DFT results

Ir in No. 225, cleavage fracture along a (100) sheet of H_i defects, Γ_H = 13.54 nm⁻² (1 per primitive 2D cell), cell charge q = 0, cleaved between atomic planes spaced by 1.92 Å
functional: RPBE on rescaled r²SCAN geometries
remark: not checked against measurements
change in rigid work of separation per H atom relative to the pure crystal: -1.80 eV
peak cohesive stress in unrelaxed cleavage, approximated by the stress at r2SCAN's peak-stress opening: 18.9 GPa
estimated change in peak cohesive stress (σ_max − σ_max,pure)/σ_max,pure at the r2SCAN peak-traction opening: -55.2 %